{"compound": "TlCuMn3S4", "space_group": "Cmme", "method": "r2SCAN", "density [g/cm³]": 4.43, "energy above the convex hull of competing phases [meV atom⁻¹]": 60, "atomisation energy per atom [eV per atom]": 3.87}
{"compound": "SmTl", "space_group": "#141", "method": "PBE", "density [g/cm³]": 10.10, "energy above the convex hull of competing phases [meV atom⁻¹]": 74, "DOS at EF [per eV per atom]": 1.12}
{"compound": "La6GaBr7", "space_group": "#225", "method": "r2SCAN+U", "density [g/cm³]": 5.17, "DOS at EF [per eV per atom]": 0.469}
{"compound": "Ca2CrOsO6", "space_group": "#148", "method": "r2SCAN+U", "density [g/cm³]": 6.20}
{"compound": "Li5V4O9", "space_group": "#1", "method": "r2SCAN+U", "density [g/cm³]": 4.10, "energy above the convex hull of competing phases [meV atom⁻¹]": 25}
{"compound": "K2PtTe2", "space_group": "#71", "method": "r2SCAN", "density [g/cm³]": 5.38, "energy above the convex hull of competing phases [meV atom⁻¹]": -45}
{"compound": "Na6BiH2Br", "space_group": "#194", "method": "r2SCAN+rVV10", "density [g/cm³]": 3.37, "energy above the convex hull of competing phases [meV atom⁻¹]": 40, "atomisation energy per atom [eV per atom]": 2.19}
{"compound": "K2CuAuCl6", "space_group": "#14", "method": "r2SCAN+rVV10", "density [g/cm³]": 3.71, "energy above the convex hull of competing phases [meV atom⁻¹]": 13, "atomisation energy per atom [eV per atom]": 3.08}
{"compound": "Li8PtO6", "space_group": "R-3", "method": "r2SCAN", "density [g/cm³]": 4.59, "energy above the convex hull of competing phases [meV atom⁻¹]": -9, "atomisation energy per atom [eV per atom]": 4.15}
{"compound": "Hg2ZrOF6", "space_group": "#227", "method": "r2SCAN", "density [g/cm³]": 7.60, "energy above the convex hull of competing phases [meV atom⁻¹]": 33, "atomisation energy per atom [eV per atom]": 4.06}
{"compound": "CsAlH2", "space_group": "Cmcm", "method": "r2SCAN", "density [g/cm³]": 2.82, "energy above the convex hull of competing phases [meV atom⁻¹]": 3, "atomisation energy per atom [eV per atom]": 2.50}
{"compound": "NaCrP2S6", "space_group": "#43", "method": "r2SCAN", "density [g/cm³]": 2.32, "energy above the convex hull of competing phases [meV atom⁻¹]": -39, "atomisation energy per atom [eV per atom]": 3.64}